{"formula": "reaction SiN(CH3)2* + H* → HN(CH3)2* + Si* on Sc/Si-terminated ScSi(010) (axes c < a < b)", "xc": "harmonic transition-state theory on RPBE//rev-vdW-DF2", "remark": "a lower path, on which other bonds change too, may exist", "log10 of the forward rate constant in s⁻¹ (200 °C, per site at unit coverages)": -6.9, "log10 of the forward rate constant in s⁻¹ (300 °C, per site at unit coverages)": -3.3, "log10 of the forward rate constant in s⁻¹ (400 °C, per site at unit coverages)": -0.8, "log10 of the backward rate constant in s⁻¹ (300 °C, per site at unit coverages)": -5.3}
{"formula": "elementary step SiH2I2* → SiHI2* + H* on tetragonal MoSi2(112) (Si termination) with N(CH3)2 pre-adsorbed at 4.0 per nm²", "case": "lateral cell area: 1.24 nm²", "xc": "RPBE//rev-vdW-DF2", "remark": "it binds differently on the clean surface", "energy of the transition state less that on the clean surface, both relative to the gas [eV]": 1.75}
{"formula": "cassiterite (tin(IV) oxide)", "case": "(In(Sn)–In(Sn)) defect complex, charge 0, spin 1, about Cs symmetry, nucleus: In with 6 O at 2.07 to 2.23 Å, part of the defect, 2.23 Å from the atom with the most spin", "xc": "r2SCAN on HSE06 geometries", "remark": "the isotropic part lacks core polarization", "isotropic ¹¹⁵In hyperfine coupling a [MHz]": -38.0, "axial ¹¹⁵In hyperfine coupling b (A∥ = a + 2b) [MHz]": -0.81}
{"formula": "TiO2(101) (anatase, clean surface)", "case": "C atom (bonded to 2 H and 2 C; one of 2 alike) of intact adsorbed BuSH, at a coverage of 0.86/nm²", "xc": "r2SCAN ΔSCF on r2SCAN+rVV10 geometries", "remark": "not checked against measurements", "core-level C 1s binding-energy shift (relative to C bonded to 2 H and 2 C in gaseous BuSH, the lower in binding energy of 2 such) [eV]": -0.46, "initial-state part of the C 1s shift (relative to C bonded to 2 H and 2 C in gaseous BuSH, the lower in binding energy of 2 such) [eV]": 0.77, "final-state (screening) part of the C 1s shift (relative to C bonded to 2 H and 2 C in gaseous BuSH, the lower in binding energy of 2 such) [eV]": -1.23}
{"formula": "orthorhombic zirconium disilicide (ZrSi2)", "sg": "Cmcm", "case": "C49 (axes c < a < b), relaxed uniaxial tension in the [100] direction", "xc": "DFT (r2SCAN)", "remark": "past the first instability in r2SCAN", "shortest Si-Si distance (among the unstrained crystal's neighbours, at the highest stress) [Å]": 2.41, "longest Si-Si distance (among the unstrained crystal's neighbours, at the highest stress) [Å]": 2.86, "shortest Zr-Si distance (among the unstrained crystal's neighbours, at the highest stress) [Å]": 2.76, "longest Zr-Si distance (among the unstrained crystal's neighbours, at the highest stress) [Å]": 3.17}
{"formula": "a-GaZnO (Ga:Zn = 1:2)", "case": "O atom (bonded to 1 Ga and 3 Zn; 2.26 Å from the defect) at an O vacancy (charge +2; the missing O was bonded to 1 Ga and 2 Zn; nearest metals Zn at 1.7 Å, Ga at 2.6 Å, Zn at 3.1 Å, Zn at 3.2 Å and Ga at 3.3 Å)", "xc": "LAK on r2SCAN geometries", "remark": "such values missed their lab check; a learned potential made the glass; the sign means little, as η is near 1", "quadrupole coupling C_Q of ¹⁷O [MHz]": -1.21}
{"formula": "fluorinated m-ZrO2(-111) slab with F coverage of 18.0 nm⁻²", "case": "recoil ejection of F from the surface, PKA: outermost F with 1 F–Zr bond to the surface, E_PKA = 7.175 eV, direction: outward normal, cell: 1.33 nm², temperature: 0 K, one trajectory", "xc": "r2SCAN molecular dynamics", "kinetic energy of the F along the normal (at 6.56 fs) [eV]": 5.63, "kinetic energy of the F along the normal (at 14.32 fs) [eV]": 3.74, "kinetic energy of the F along the normal (at 22.14 fs) [eV]": 2.59, "kinetic energy of the F along the normal (at 33.57 fs) [eV]": 1.67, "kinetic energy of the F along the normal (at 47.31 fs) [eV]": 1.23, "kinetic energy of the F along the normal (at 62.81 fs) [eV]": 1.02}
{"formula": "gaseous CoCl2(AsH3)", "case": "name: (arsine)dichlorocobalt", "xc": "r2SCAN-D4//ωB97X-D3(BJ)", "remark": "not checked against measurements; another form is lower in this method", "adiabatic electron affinity (the anion is in loosely held pieces) [eV]": 2.10, "anion vertical detachment energy (the anion is in loosely held pieces) [eV]": 2.80}
{"formula": "5-layer stack of H-MoTe2 in AbA BcB CaC BcB CaC stacking", "case": "site order: bottom to top, uppercase = anion", "xc": "rev-vdW-DF2", "remark": "not checked against measurements", "lattice constant (fixed at the lone layer's) [Å]": 3.523, "electrostatic potential step (vacuum above minus below) [mV]": -117.1, "out-of-plane 2D polarization (positive upward) [pC/m]": -1.037}
{"formula": "SiH2Cl2* scission to SiH2Cl* + Cl* over Ni-terminated δ-phase Ni2Si (100) (lattice axes b < a < c) carrying 5.7 preadsorbed CO per nm²", "case": "lateral cell area: 1.05 nm²", "xc": "optB88-vdW//rev-vdW-DF2", "remark": "not checked against measurements; the layer rearranges into a higher form than its reference, and a lower one may exist; an adsorbed state may be short-lived", "reaction energy (each species adsorbed separately) [eV]": -0.07}
{"formula": "β-Si3N4(0001) functionalized with 6.0 NH2 and 6.0 NH per square nanometer", "case": "reaction N-SiHCl2* + N → N-SiCl2* + NH (hydrogen abstraction by a radical; following N-H* + SiHCl3 → N-SiHCl2* + HCl; the grafted Si is bonded to one NH of the surface), lateral cell size 1.50 nm²", "xc": "HSE06-D3(BJ)//r2SCAN+rVV10", "remark": "not checked against measurements; no other adsorption site was searched", "adsorption energy before reaction (negative if bound) [eV]": -0.09}
{"formula": "Mn substituting for Si at the (112)[1-10] Σ3 symmetric tilt grain boundary in fluorite-type CoSi2", "case": "one segregated atom for every 1.04 nm² of boundary", "xc": "DFT (r2SCAN)", "remark": "not checked against measurements; the fracture surfaces are metastable", "Rice-Wang change in the work of separation per solute atom (negative if embrittling) (solute at its most stable site on either fracture surface) [eV]": -0.44, "change in the work of separation per area (solute at its most stable site on either fracture surface) [J/m²]": -0.07, "free-surface segregation energy from a substitutional site in bulk CoSi2 (negative if bound) (solute at its most stable site on either fracture surface) [eV]": -1.39}
{"formula": "trigonal Pd2Al3 intermetallic", "sg": "P-3m1", "case": "free-standing 0.44 nm thick (10-10) film, 4 atomic layers, symmetric Al termination", "xc": "RPBE on rescaled r2SCAN geometries", "remark": "not checked against measurements", "excess energy over the bulk crystal (0 K, surplus atoms referred to Al metal) [eV/atom]": 0.545, "excess energy per nominal surface area (0 K, surplus atoms referred to Al metal) [J/m²]": 1.17}
{"formula": "zinc-blende indium monophosphide", "sg": "F-43m", "case": "vanadium on the In site, charge state 0, 2 unpaired spins", "xc": "HSE06 (partly with r2SCAN force constants) + T-matrix", "remark": "not checked against measurements; leaves out scattering by the defect's spin or reorientation", "lowest resonant phonon-scattering frequency (sharp or broad, from the scattering phase shifts) [THz]": 3.0}
{"formula": "gaseous Hf(allyl)(NMe2)3", "case": "name: (allyl)tris(dimethylamido)hafnium", "xc": "G0W0@ωB97X-D3(BJ)//ωB97X-D3(BJ)", "remark": "not checked against measurements", "binding energy of occupied level 1 (counted from the highest, with levels of like energy grouped) [eV]": 7.4, "binding energy of occupied level 2 (counted from the highest, with levels of like energy grouped) [eV]": 8.0, "binding energy of occupied level 3 (counted from the highest, with levels of like energy grouped) [eV]": 8.2, "binding energy of occupied level 4 (counted from the highest, with levels of like energy grouped) [eV]": 8.4, "binding energy of occupied level 5 (counted from the highest, with levels of like energy grouped) [eV]": 10.7, "binding energy of occupied level 6 (counted from the highest, with levels of like energy grouped) [eV]": 11.1}
{"formula": "monoclinic hafnium(IV) oxide", "case": "(Cu(i)–Y(Hf)) defect complex, minimum-energy configuration at every charge state", "xc": "DD-r2SCAN", "remark": "not checked against measurements", "lowest principal value of the elastic dipole (positive if it expands the crystal) (charge 0) [eV]": 9.1, "middle principal value of the elastic dipole (positive if it expands the crystal) (charge 0) [eV]": 13.4, "highest principal value of the elastic dipole (positive if it expands the crystal) (charge 0) [eV]": 23.6}
{"formula": "the reaction cyclo[C(CH(CH3)2)CHCHC(CH3)(O)CHCH]* + O* → cyclo[C(C(CH3)2)CHCHC(CH3)(O)CHCH]* + OH* on Ru(10-11)", "xc": "harmonic transition-state theory on RPBE//rev-vdW-DF2", "remark": "a lower path, on which other bonds change too, may exist; only an estimate, as no saddle converged", "log10 of the forward rate constant in s⁻¹ (200 °C, per site at unit coverages)": -4.9, "log10 of the forward rate constant in s⁻¹ (300 °C, per site at unit coverages)": -1.8, "log10 of the forward rate constant in s⁻¹ (400 °C, per site at unit coverages)": 0.4, "log10 of the backward rate constant in s⁻¹ (300 °C, per site at unit coverages)": 2.6}
{"formula": "hydroxyl-terminated α-Al2O3(0001) at a bridging OH coverage of 15.3 nm⁻²", "case": "surface O atom (bonded to 2 Al, and to Al of the adsorbate; accepting an H bond from O; level with the adsorbate-free surface's top heavy atom) beside the adsorbed product of the step O-AlMe2* + H2O2 → O-AlMe(OMe)* + H2O (earlier: AlMe3 monomer binds at O-H and loses Me as CH4), at a coverage of 0.73/nm²", "xc": "r2SCAN on r2SCAN+rVV10 geometries", "remark": "the product may have lower forms", "Bader charge of O (ground state) [e]": -1.65, "Bader charge of O (with the core hole, counting its charge) [e]": -0.93}
{"formula": "(101) facet of SiO2 in the α-cristobalite phase capped with 4.9 OCH3 per nm²", "case": "C atom (in C2H6In; bonded to 3 H and In; one of 2 alike) of reacted InMe3 (split into C2H6In (on O) and C2H6 (with CH3 from the slab, with no bond to the surface)), at a coverage of 0.61/nm²", "xc": "r2SCAN ΔSCF on r2SCAN+rVV10 geometries", "remark": "its lab check passed, but had no case like this; other products may be lower", "core-level C 1s binding energy (from the vacuum level of the adsorbate-free surface, calibrated to one measured line) [eV]": 288.25}
{"formula": "amorphous indium gallium zinc oxide with an atomic ratio of In:Ga:Zn = 4:2:3", "case": "O atom (neighbours Ga at 1.93 Å (which has 5 O), In at 2.12 Å (6 O), In at 2.27 Å (5 O), Zn at 2.31 Å (4 O); 2.5 Å from the defect) at an O vacancy with one H 2.8 Å away (charge -1; as H on metal; the missing O was bonded to 3 In; the metals nearest to the vacant site are In at 1.9 Å, In at 2.0 Å, In at 2.5 Å, In at 3.1 Å and In at 3.2 Å)", "xc": "LAK ΔSCF on r2SCAN geometries", "remark": "not checked against measurements; a learned potential made the glass; metals trap two of the electrons, and in HSE06 such forms are almost never as stable as charge +1; without the cell's charged background, about 0.2 eV higher per unit of positive charge", "core-level O 1s binding-energy shift (relative to its element's mean in the defect-free film) [eV]": -0.51}
{"formula": "[Co(C2O4)2(H2O)2]− in water", "case": "octahedral, singlet, ligand bound by 4 carboxyl O; ligand, in any protonation state: oxalate", "xc": "ωB97M-V/SMD//B3LYP-D4 with no outer waters", "lowest Wiberg bond order from Co to the ligand's carboxyl O": 0.38, "highest Wiberg bond order from Co to the ligand's carboxyl O": 0.43, "Wiberg bond order from Co to water": 0.28}
{"formula": "zinc-blende gallium monoarsenide", "case": "(H(i)–Se(As)) defect complex, net magnetization 0 μB (q = +2), 1 μB (q = +1), metastable geometry for q = +1", "xc": "DFT (r2SCAN)", "remark": "one charge is never the lowest (negative U); the pair isn't bound at some charges; such values missed their lab check", "relaxation energy (charge +2, from the geometry of charge +1) [eV]": 0.33, "Huang Rhys factor (charge +2, from the geometry of charge +1)": 17, "effective phonon energy (charge +2, along the +2/+1 configuration coordinate) [meV]": 19, "effective phonon energy (charge +1, along the +2/+1 configuration coordinate) [meV]": 16, "emission width at 0 K (hole capture at charge +1) [eV]": 0.18}
{"formula": "Ir atom inserted into amorphous LaAlO3", "case": "EF − E_VBM = Eg/2", "xc": "r2SCAN+rVV10 on r2SCAN geometries", "remark": "not checked against measurements; a learned potential made the glass", "most stable charge state [e]": 1}
{"formula": "a-InZnO (In:Zn = 1:2)", "case": "O atom (bonded to 4 Zn; 3.32 Å from the defect) at interstitial H (charge -1; as a hydroxyl; nearest metals Zn at 2.3 Å, Zn at 2.4 Å, In at 2.8 Å, Zn at 3.0 Å and In at 3.0 Å)", "xc": "DFT (r2SCAN)", "remark": "such values missed their lab check; a learned potential made the glass; it may ionize in a larger cell; metals trap two of the electrons, and in HSE06 such forms are almost never as stable as charge +1", "quadrupole coupling C_Q of ¹⁷O [MHz]": 2.44, "field-gradient asymmetry η": 0.69}